DFT results

DFT-LDA predicts that HfZrTi₂Si₃Ge (Pm, No. 6) (remark: doubtful: it includes the strain energy of another functional's geometry) has a ΔE_mix vs. Pm HfTi₃Si₃Ge and Pm HfZr₃Si₃Ge of 16.76 meV atom⁻¹.